DFT results

| Crystal | Symmetry | Theory | Calculated E_gap [eV] |
|---|---|---|---|
| C13H13NO5 | Pc, No. 7 | DFT-HSE06 | 3.65 |